First-principles data

Within scalar-relativistic LDA, the Be–Na pair (neutral atoms, isolated) (lowest state found, head-on (180° c.m. scattering), c.m. energies) (remark: not checked against measurements) is found to have a r_min at 1 eV of 1.919 Å, a r_min at 3 eV of 1.595 Å, a r_min at 10 eV of 1.126 Å, a r_min at 30 eV of 0.822 Å, a r_min at 100 eV of 0.581 Å and a r_min at 300 eV of 0.3864 Å.